Crystal; Space group; Case; Functional; Remark; Result
AlP:C (F-43m, N_C = 3.8×10²⁰ cm⁻³, 1.56% of P sites); -; periodic array of neutral dopants, at the undoped r2SCAN lattice, no spin-orbit coupling; TASK on r²SCAN geometries; not checked against measurements; "E_VBM − EF 0.078 eV; depth of the Fermi level below the CBM 2.559 eV"
N_Si–H near the SiO2-on-Si(001) interface, model 2; -; 0.8 Å into the amorphous SiO2 from interface 1; HISS; "one site in one model; one charge is only metastable; includes a wider rearrangement of the stack; the same calculation in HSE06 missed its lab check"; Et − Ev (-1/-2), Si 1.56 eV
Y2Si2O7 in non-crystalline form; -; one triplet O2 molecule, at one cell's bottleneck, centred 1.76 Å from the nearest atom of the undisturbed glass, closest contact O to O 2.29 Å, at the transition state; r²SCAN+rVV10; "a learned potential made the glass; the search can miss sites where the gas takes an electron or reacts; what the saddle joins is unconfirmed; the top is approximate, as no saddle converged"; "highest harmonic frequency from the guest-only partial Hessian 1550 cm^-1; rigid-host harmonic frequency ω of guest mode 2 (in descending order of frequency) 330 cm^-1; 3rd highest harmonic frequency of the guest (host atoms fixed) 310 cm^-1; 4th highest harmonic frequency from the guest-only partial Hessian 280 cm^-1; 5th highest harmonic frequency from the guest-only partial Hessian 160 cm^-1"
4H-SiC; P63mc; B on Si's site next to vanadium (V, which isn't a vacancy) on Si's site, 4H polytype, charge 0, on the Si site with 4 C at 1.89 to 1.90 Å and the Si site with 4 C at 1.88 to 1.89 Å; r2SCAN; such values missed their lab check; "Si 2p XPS binding energy shift from the pristine host (initial-state approximation, one atom 3.8 Å away from the defect center) -0.12 eV; initial-state chemical shift of the Si 2p binding energy with respect to the defect-free host, averaged over 2 atoms located 4.0 Å from the center of the defect -0.16 eV; initial-state chemical shift of the Si 2p binding energy with respect to the defect-free host, averaged over 2 atoms located 4.1 Å from the center of the defect 0.16 eV; initial-state chemical shift of the Si 2p binding energy with respect to the defect-free host, averaged over 2 atoms located 4.3 Å from the center of the defect -0.16 eV; Si 2p XPS binding energy shift from the pristine host (initial-state approximation, one atom 4.7 Å away from the defect center) 0.17 eV"
α-cristobalite SiO2(101) with a trimethylsiloxy grafting density of 2.4 nm⁻² and 2.4 OH groups per nm²; -; band of the O-H stretch of OH bonded to Si (2 modes per cell) at the reacting site before the step O-H* + HfCl4 → O-HfCl3* + HCl, 1.6 nm² cell; PBEsol; "not checked against measurements; one of several forms of this termination"; absolute IR intensity A per cell (E-field perpendicular to the surface) 11 km/mol
shorted capacitor of polar (Pca21) Hf0.5Zr0.5O2 (001) on Ti-ended TiN(111) and under Nb-ended NbN(111); -; 8 cation planes thick, ordered alloy, rock-salt TiN and rock-salt NbN strained to fit the film, abrupt single-domain model, polarization counted from cubic fluorite, polarized away from the top interface; HSE06 band edges on the r²SCAN+rVV10 line-up; "this method missed its lab check; an electrode reconstructed; the film became distorted at an interface"; "n-type Schottky barrier with polarisation pointing away from the interface 1.43 eV; n-type SBH (polarization into the interface) 0.81 eV; p-type Schottky barrier with polarisation pointing away from the interface 4.31 eV; p-type Schottky barrier with polarisation pointing towards the interface 4.93 eV"
Ga vacancy near the pseudomorphic Al0.25Ga0.75N/GaN(0001) interface; -; 1.6 Å into the Al0.25Ga0.75N from interface 1, the Ga face, (0001), of GaN against Al0.25Ga0.75N, at a site bonded to 4 N; HSE06; "one site in one model; a broken-symmetry spin state"; "M_tot (spin) for charge state +1 0.00 μB; R_min(N-N) across the vacancy (charge +1) 3.55 Å; Hirshfeld spin on the main spin-bearing atom, N, q = +1 0.76 μB"
transition state 3 of the SiF3-OSi(OH)3 + OH⁻ reaction in water (Si–O scission pathway, cluster model of SiO2); -; "2 further explicit waters, etchant at 1 mol/L, associative path; at this point: Si-O breaks and 2 H transfers"; ωB97M-V/SMD//B3LYP-D4; -; "Si-O WBO (bond to leaving group) 0.42; IAO charge on the central Si atom 1.93 e; IAO charge q(O) of the leaving atom -0.95 e"
initially bare rutile GeO2(110), after replacing 8.4 O per nm² by 2 F each; -; 1.07 nm² cell; RPBE//r²SCAN+rVV10; sensitive to the slab's thickness; vacuum potential energy step change from the unmodified surface, relative to the deep-slab potential 1.34 eV
Si40O70 model of amorphous SiOₓ with x = 1.75; -; one He atom, at one cell's lowest site, centred 3.09 Å from the nearest atom of the undisturbed glass, closest contact He to O 3.10 Å, at rest; r²SCAN+rVV10; the glass is a bond-switching model; "q_Bader(He) -0.01 e; maximum displacement magnitude among the glass matrix atoms 0.02 Å; glass strain energy 0.00 eV"
α-GaN; -; nearest-neighbor P_N–Li_Ga pair, charge +1, spin 1/2, about C1 symmetry, nucleus: Ga with 3 N at 1.88 to 1.90 Å, 2.94 Å from the atom with the most spin; PBEsol on HSE06 geometries; "this charge is never the stable one; the isotropic part lacks core polarization"; "⁶⁹Ga isotropic hyperfine coupling 25.0 MHz; dipolar hyperfine coupling T(⁶⁹Ga) (A∥ = A_iso + 2T) 8.75 MHz"
decomposition of surface-bound SiF2(CH3)2 to surface-bound SiF(CH3)2 and fluorine adatom on Pt(111); -; -; rev-vdW-DF2; -; "silicon-fluorine distance in the activated complex (bond being broken) 1.84 Å; rigid-slab imaginary frequency at the first-order saddle point, given as a positive number 60 cm^-1; q_ads(TS), net Bader charge -0.08 e; zero-point energy correction to the forward activation energy -0.03 eV"